DFT results

At the RPBE//rev-vdW-DF2 level, cyclo[CH(CH3)CH2CH2CH2CH2] adsorbed on Ir(111) (remark: the same calculation in rev-vdW-DF2 missed its lab check) shows a surface binding energy of the adsorbate, Eb (negative if bound) of 0.41 eV and a reaction energy of formation from gaseous CH4 and gaseous H2 of 5.26 eV.

According to harmonic transition-state theory on rev-vdW-DF2, CCCHCHCHO* + O* -> CCCHCCHO* + OH* on Cu (111) (remark: this method missed its lab check on barriers) has a log10 of the forward reaction rate per site in s⁻¹ at unit coverages and 200 °C of 5.6, a log10 of the forward reaction rate per site in s⁻¹ at unit coverages and 300 °C of 6.9, a log10 of the forward reaction rate per site in s⁻¹ at unit coverages and 400 °C of 7.7 and a log₁₀(k_−1/s⁻¹), reverse step, per site with θ = 1 for each reacting adsorbate, T = 300 °C of 5.0.

At the ωB97X-D3(BJ) level, gaseous GeEtCl (name: chloro(ethyl)germanium) shows a center–ligand internuclear distance R(Ge–C) of 1.981 Å, a R_Ge–Cl of 2.192 Å and a C–Ge–Cl valence angle of 96 degrees.

According to harmonic transition-state theory on r2SCAN+rVV10//rev-vdW-DF2, the reaction CH3CH2OH* → CH2CH2OH* + H* on Ru(0001) precovered with 1.9 (EtCp) per nm² (1.59 nm² cell) (remark: the same calculation in rev-vdW-DF2 missed its lab check on clean surfaces' barriers) has a log10(kf/s⁻¹) at 200 °C of 4.5, a log10(kf/s⁻¹) at 300 °C of 5.9, a log10(kf/s⁻¹) at 400 °C of 6.8 and a log₁₀(k_−1/s⁻¹), reverse step, per site with θ = 1 for each reacting adsorbate, T = 300 °C of 2.9.

According to transition-state theory on optB88-vdW//r2SCAN+rVV10, the reaction O-[C4H12NSi]* + Hf(NEtMe)4 → O-Hf(NEtMe)3* + [C4H12NSi]NEtMe (Hf(NEtMe)4 = tetrakis(ethylmethylamido)hafnium) at a full inhibitor layer of bis(dimethylamino)dimethylsilane (bound by SiMe2(NMe2)2 + H* → SiC4H12N* + C2H7N; 1.7 per nm²) on amorphous HfO2 surface with an OH density of 6.7 nm⁻² (1.19 nm² periodic slab, gas held at 10 Pa) (remark: not checked against measurements; a higher saddle may lie on the way; from a constrained structure, not a true saddle; one patch of a glass that a learned potential made; other bonds change too; the true top may be higher; with estimated vibrations) has a log10 of the net rate per site in s⁻¹ at 150 °C, for this reaction in the absence of competing ones of -13.4, a log10 of the net rate per site in s⁻¹ at 250 °C, for this reaction in the absence of competing ones of -11.9 and a log10 of the net rate per site in s⁻¹ at 350 °C, for this reaction in the absence of competing ones of -10.9.

At the PBEsol level, Ga2O3 (C2/m) (β-gallia-type structure, axes b < c < a, β = 104°, in uniaxial strain normal to (001), lateral lattice held) shows a true stress at 1.2% tensile strain of 3.81 GPa, a true stress at 3% tensile strain of 9.28 GPa, a true stress at 6% tensile strain of 17.5 GPa and a true stress at 9% tensile strain of 24.4 GPa.

According to scalar-relativistic MP2, the Mo–Xe pair (neutral atoms, isolated) (lowest-energy state found, zero impact parameter, as a function of c.m. collision energy) (remark: not checked against measurements) has a minimum interatomic separation R_min in a collision at 3000 eV of 0.512 Å.

According to r2SCAN on r2SCAN+rVV10 geometries, one Xe atom in carbon-doped oxide (SiCOH) with one CH3 for every three Si (amorphous Si30C10O55H30 model) (remark: not checked against measurements; the glass is a bond-switching model; in some cells the top is approximate, as no saddle converged) has a median permeation barrier over 5 cells (highest point on the lowest-barrier path through the glass, relative to the free gas) of 1.22 eV and a migration barrier from the lowest-energy site to the highest saddle point on the most favorable path through the glass, median across 5 simulation cells of 1.33 eV.

According to B2GP-PLYP-D3(BJ)//ωB97X-D3(BJ), the gas-phase dissociative electron attachment e⁻ + Al(CH2Ph)Cl2 → Al(CH2Ph)Cl + Cl⁻ (remark: not checked against measurements) has a thermodynamic energy threshold E_thr at 0 K of 1.50 eV.

At the PBEsol level, substitutional Mg on the Ni site at the Σ3 (112)[1-10] symmetric tilt grain boundary of CsCl-type NiAl (area per solute atom of 0.80 nm²) (remark: not checked against measurements) shows an impurity segregation energy at the most favourable site with respect to a substitutional lattice site in bulk NiAl (negative = exothermic) of -0.47 eV.

According to r2SCAN+rVV10//rev-vdW-DF2, CH3N(CH2)CH2CHN(C)CH3(ads) → CH3N(C)CHCH2N(CH2)CH2(ads) + H(ads) on CoAl(110) with mixed Al/Co termination (remark: not checked against measurements; the slab's lower magnetic state isn't used) has a reaction energy with each species adsorbed separately of -0.38 eV.

At the PBEsol level, oxygen vacancy defect in an amorphous HfO2 capacitor with top and bottom Pt(111) electrodes (in the a-HfO2 dielectric, 3.5 Å from the terminating plane of the electrode at interface 1, first shell of 3 Hf, density per area 9.9×10¹³ cm⁻²) (remark: one site in one model; includes another atom's leaving its site) shows a number of electrons transferred from the defect to the electrode (Bader) of 0.75.

According to transition-state theory on HSE06-D3(BJ)//r2SCAN+rVV10, the etch step (*O)SiF3 + HCl(g) → *OH + SiClF3(g) (HCl breaking the last Si-O back bond; once the site has reacted with 2 HF) on amorphous SiO2 surface with an OH density of 4.1 nm⁻² (starting geometry around one Si atom: Si-F bonds of 1.56, 1.57 and 1.57 Å, Si-O bond of 1.60 Å, in a cell of 1.45 nm²) (remark: r2SCAN+rVV10 missed its lab check on barriers; one patch of a glass that a learned potential made; one site of one small amorphous model; the surface is metastable, as it has a lower form) has a log10 of the reaction rate per free site (s⁻¹) from the gas at 1 Torr and 25 °C of -14.6, a log10 of the reaction rate per free site (s⁻¹) from the gas at 1 Torr and 250 °C of -7.5, a log10 of the reaction rate per free site (s⁻¹) from the gas at 1 Torr and 600 °C of -3.6, a log10 k_ads→TS (s⁻¹) at 25 °C, adsorbed state as reactant of -11.0, a log10 k_ads→TS (s⁻¹) at 250 °C, adsorbed state as reactant of -1.3 and a log10 k_ads→TS (s⁻¹) at 600 °C, adsorbed state as reactant of 3.8.

At the PBEsol level, the coincidence interface of Cu(111) with Ta-terminated trigonal Ta2N(0001) (13:9 coincidence cell, rotation angle 13.9°, Ta2N strained by -1.2% and -1.2%) (remark: not checked against measurements; an idealized interface) shows a Wcl inside Cu (interfacial Cu layer stays attached) of 3.04 J/m^2.

According to harmonic transition-state theory on optB88-vdW//rev-vdW-DF2, the reaction COH* → CO* + H* on Si-terminated hexagonal MoSi2(10-11) (remark: the same calculation in rev-vdW-DF2 missed its lab check on barriers) has a log10(kf/s⁻¹) at 200 °C of 6.2, a log10(kf/s⁻¹) at 300 °C of 7.4, a log10(kf/s⁻¹) at 400 °C of 8.2 and a log₁₀(k_−1/s⁻¹), reverse step, per site with θ = 1 for each reacting adsorbate, T = 300 °C of -2.9.

At the r2SCAN+rVV10 + harmonic transition-state theory on rescaled r2SCAN geometries and vibrations level, Cl_i migration in TiSi2 (Fddd) (slowest diffusion direction [010], axes ordered a ≤ b ≤ c, in the ground state Cl occupies the site of a kicked-out Si atom) (remark: not checked against measurements; most of the impurity would be trapped at vacancies, so a measured diffusivity would be lower) shows a base-10 logarithm of the diffusivity D (m²/s) at 100 °C of -29.0, a base-10 logarithm of the diffusivity D (m²/s) at 400 °C of -19.1, a base-10 logarithm of the diffusivity D (m²/s) at 800 °C of -14.4, an effective activation energy of diffusivity, −kB d(ln D)/d(1/T), at 400 °C of 1.66 eV and a log10 D0 (D0 in m²/s, T = 400 °C) of -6.7.